{"formula": "Ta5Mn3", "sg": "P4/mmm", "case": "(001) surface, no spin", "xc": "DFT (r2SCAN)", "specific surface energy [J m-2]": 3.32}
{"formula": "NaGe3SbTe5", "sg": "R3m", "xc": "r2SCAN+rVV10", "ρ_calc [g/cm³]": 5.84, "energy above the convex hull of competing phases [meV atom⁻¹]": 30, "cohesive energy [eV per atom]": 3.09}